First-principles data

crystal  symmetry  case  theory  remark  result
LuInV2O8  I-4  -  optB86b-vdW  doubtful  directional harmonic mean hole mass ⟨1/mh*⟩⁻¹ 2.404 m0
trigonal tantalum niobium molybdenum carbide (Ta2NbMo3C3)  P3m1, no. 156  -  mBEEF  -  density of electronic states g(E) within roughly 0.2 eV on either side of the Fermi level 0.352 states/eV per atom
tetragonal TaNb2Al intermetallic  P4/mmm, no. 123  -  HSE06  without LO-TO splitting  highest optical phonon frequency at Γ 308 cm^-1
monoclinic LaAlSeS  Pm, no. 6  -  r2SCAN  -  volume 24 Å³ per atom
tetragonal titanium tungsten vanadium germanide (TiWV2Ge2)  P4mm, no. 99  -  SCAN  -  volume 14 Å³ per atom
Nb2S5  C2/c  -  MACE-MPA-0 (machine-learned potential)  -  volume 21 Å³ per atom
rhombohedral La2AgAu intermetallic  R-3m, no. 166  -  WC  -  volume 29 Å³ per atom
tetragonal CaPtGa6 intermetallic  P4/mmm, no. 123  -  optB86b-vdW  doubtful: it includes the strain energy of another functional's geometry  formation enthalpy -0.5 eV per atom
Mg3Sr  Fm-3m  -  PBEsol  without LO-TO splitting  highest optical phonon frequency at Γ 203 cm^-1
tetragonal K4OCl2  I4/mmm, no. 139  -  N12  -  c33 32.41 GPa; c44 8.99 GPa; Poisson's ratio νH in the Hill approximation 0.244; polycrystalline P-wave velocity 3.943 km s⁻¹; aggregate shear-wave velocity VS 2.293 km s⁻¹; elastic Debye temperature θD 245.3 K
tetragonal cesium gallium telluride (CsGaTe2)  P4_2/m, no. 84  -  PBEsol  -  density 3.676 g/cm³; nearest-neighbor distance averaged over all atoms 2.935 Å; lattice parameter along the a axis 7.905 Å; lattice parameter c 6.620 Å; minimum distance from Ga to any other atom 2.630 Å
tetragonal Ta2Si (ditantalum silicide)  I4/mcm, no. 140  +1.2% (110) biaxial strain  r2SCAN  -  density of electronic states g(E) within roughly 0.2 eV on either side of the Fermi level 0.505 states/eV per atom; E_strained − E_unstrained 6.191 meV atom⁻¹; mean biaxial stress (tension positive) 4.926 GPa
C5P4  R3c  at 1.5 GPa  rVV10  without LO-TO splitting  highest optical phonon frequency at Γ 1495 cm^-1
trigonal InGa3Te2S2  P3m1, no. 156  under an applied pressure of 3 GPa  HSE06+D3(BJ)  -  volume 24 Å³ per atom
rhombohedral scandium carbide (Sc3C)  R-3c, no. 167  same cell size and shape as Sc3O  r2SCAN  doubtful  e-ph resistivity at 300 K (I ∥ ab) 250.5 micro-ohm cm; ρph(300 K) along c 190.0 micro-ohm cm; EPC constant λ 0.663; electron MFP at 300 K 1.002 nm
monoclinic TaTiMo2 intermetallic  C2/m, no. 12  same cell size and shape as TaWMo2  WC  -  density of electronic states g(E) within roughly 0.2 eV on either side of the Fermi level 1.196 states/eV per atom; mean Fermi speed 4.344 10⁵ m/s
RhPt3  Pmmm  -  r2SCAN  -  electron-phonon resistivity at 300 K 13 micro-ohm cm
rhombohedral SrSi2 (strontium disilicide)  R-3m, no. 166  -  PET-OMat-S (machine-learned potential)  -  shear modulus (VRH average) 41.41 GPa; Young's modulus (Voigt–Reuss–Hill average) 98.44 GPa; energy relative to the I41/amd phase 18.61 meV atom⁻¹; Poisson's ratio νH in the Hill approximation 0.189; polycrystalline P-wave velocity 5.744 km s⁻¹; aggregate shear-wave velocity VS 3.559 km s⁻¹
tetragonal magnesium cobalt germanide (MgCoGe)  P4/nmm, no. 129  +1.5% (001) biaxial strain  HSE06  -  density of electronic states g(E) within roughly 0.2 eV on either side of the Fermi level 0.312 states/eV per atom; E_strained − E_unstrained 4.652 meV atom⁻¹; mean biaxial stress (tension positive) 3.151 GPa
monoclinic SrH4O2BrCl  Cm, no. 8  -  HSEsol  -  volume 19 Å³ per atom
tetragonal CuAl2AsS2  I-4m2, no. 119  same cell size and shape as CuAl2AsSe2  DD-r2SCANH  -  calculated bandgap energy 2.0 eV
cubic distrontium silicide  Fm-3m, no. 225  -  PBEsol  -  calculated bandgap energy 0.2 eV
CdHgZn2Se4  I-4  -  r2SCAN  -  calculated bandgap energy 0.9 eV
rhombohedral V4Nb intermetallic  R-3m, no. 166  -  r2SCAN  -  density 6.921 g/cm³; nearest-neighbor distance averaged over all atoms 2.587 Å; lattice parameter along the a axis 4.293 Å; lattice parameter c 13.38 Å; mean distance between the niobium site and the 8 closest atoms 2.666 Å
monoclinic rhodium aluminum chloride (RhAlCl6)  C2, no. 5  -  rVV10  -  volume 22 Å³ per atom
KAuSi2  P4/mmm  -  optPBE-vdW  -  calculated bandgap energy 0.2 eV
trigonal cadmium lead tin selenide (CdPbSnSe3)  P3m1, no. 156  -  PBEsol  -  volume 26 Å³ per atom
CuBiOTe  P4/nmm  -1.5% uniaxial strain along [100]  vdW-DF-cx  -  density of electronic states g(E) within roughly 0.2 eV on either side of the Fermi level 0.107 states/eV per atom
trigonal HfMoS2Te2  P-3m1, no. 164  -  r2SCAN+rVV10  doubtful: it relaxed to a cell whose proportions differ from the given one's by over 8%  volume 23 Å³ per atom
cubic HfPt3 intermetallic  Pm-3m, no. 221  same cell size and shape as TiPt3  PBEsol  -  electron-phonon resistivity at 300 K 6 micro-ohm cm
tetragonal ZrPtIn5 intermetallic  P4/mmm, no. 123  -  PBEsol  -  volume 22 Å³ per atom
SrPdAl3  I4mm  +2.25% shear strain between [001] and [110]  r2SCAN  -  nearest-neighbor distance averaged over all atoms 2.683 Å; shortest Al–neighbor distance in the first coordination shell 2.534 Å; maximum first-shell Al–neighbour separation r_max 3.100 Å